{"compound": "D019 Fe3Ge", "space_group": "P63/mmc, #194", "method": "PBEsol", "heat of formation [eV per atom]": -0.13}
{"compound": "(110) WMn2Si surface", "space_group": "Fm-3m, #225", "system": "4.1 Å film", "method": "HISS", "remark": "doubtful", "vacuum work function [eV]": 4.94}
{"compound": "WGe2 (tungsten digermanide)", "space_group": "I4/mmm, #139", "method": "MS1", "density of states N(E) averaged over approximately EF ± 0.4 eV [states/eV per atom]": 0.260}
{"compound": "(100) Mo3IrPt2 surface", "space_group": "P2/m, #10", "system": "4.9 Å film", "method": "PBEsol", "surface energy γ [J/m²]": 2.57}
{"compound": "(100) InGeTe3 surface", "space_group": "P21/m, #11", "system": "11.1 Å film", "method": "PBEsol", "surface energy γ [J/m²]": 0.16}
{"compound": "(100) SrRhSn surface", "space_group": "P4/nmm, #129", "system": "11.2 Å film", "method": "PBEsol", "density of states N(E) averaged over approximately EF ± 0.2 eV [states/eV per atom]": 0.628}
{"compound": "(100) BaTiNiAs2 surface", "space_group": "I-4m2, #119", "system": "12.0 Å film", "method": "MS1", "magnetic moment per atom [μB per atom]": 0.11}
{"compound": "(001) Mg8Bi surface", "space_group": "I4/mmm, #139", "system": "8.9 Å film", "method": "MS-PBEl", "vacuum work function [eV]": 3.72}
{"compound": "Ta2V2CN3", "space_group": "P3m1, #156", "system": "neutral H_i defect, 32-atom cell", "method": "PBEsol", "density of states N(E) averaged over approximately EF ± 0.4 eV [states/eV per atom]": 0.600}
{"compound": "Fe5Co", "space_group": "P-3m1, #164", "system": "Zn_Fe defect (site 2 of 5), 10% Zn", "method": "PBEsol+SOC", "remark": "doubtful: the cells may be in different spin or electronic states, so their differences needn't come from the stated change", "density of states N(E) averaged over approximately EF ± 0.4 eV [states/eV per atom]": 1.379}
{"compound": "(110) Cu2CdSiS2Se2 surface", "space_group": "Fmm2, #42", "system": "5.5 Å film", "method": "HISS", "theoretical VBM–CBM gap [eV]": 2.36}
{"compound": "Sc2MnNi2", "space_group": "C2/m, #12", "system": "Fe_Ni defect, 1 in 12", "method": "PBEsol", "energy of substitution [eV]": 0.47}